Calculated properties

Si substituting for Al at the coincidence interface of Al3Sc(111) with Si-terminated 3C-SiC(111), one solute atom per 1.16 nm², with SiC strained 4.1% and 4.1% to fit a 4:13 surface-cell match at 13.9° rotation; PBEsol (remark: not checked against measurements; an idealized interface, with no sites tried inside the SiC); solute binding energy at the most stable site relative to a substitutional site in bulk Al<sub>3</sub>Sc, negative if bound -0.35 eV
Cl on a Sc site at the metastable structure of the coincident-site interface of Al<sub>3</sub>Sc(111) with wurtzite AlN(000-1) (N termination), substituting at the most open Sc lattice site, areal density one solute per 1.16 nm², 4:13 cell matching, rotation angle 13.9°, AlN in-plane strains of 3.2% and 3.2%; r2SCAN (remark: not checked against measurements; an idealized interface, with no sites tried inside the AlN; the clean interface may be only metastable; the solute relaxes over 1 Å off that site); energy change on moving the solute from a substitutional site in bulk Al<sub>3</sub>Sc to the segregation site -2.91 eV
Ru substituting for Sc at the Al<sub>3</sub>Sc(111)/Ta-terminated WC-type TaN(0001) coincidence interface, one solute atom per 0.87 nm², with TaN strained -1.6% and -1.6% to fit a 1:4 surface-cell match at 0° rotation; r2SCAN (remark: not checked against measurements; an idealized interface, with no sites tried inside the TaN); solute binding energy at the most stable site relative to a substitutional site in bulk Al<sub>3</sub>Sc, negative if bound -1.07 eV
Ni replacing Sc at the coincidence interface between Al<sub>3</sub>Sc(111) and Ti(0001), interface of 1:4 surface cells, lattices rotated 0° relative to each other, Ti strain components -1.6% and -1.6%, one Sc atom per 0.87 nm² replaced by the solute at 1.3 Å from the interface; r2SCAN (remark: not checked against measurements; an idealized interface, with no sites tried inside the Ti); energy change on moving the solute from a substitutional site in bulk Al<sub>3</sub>Sc to the segregation site -1.07 eV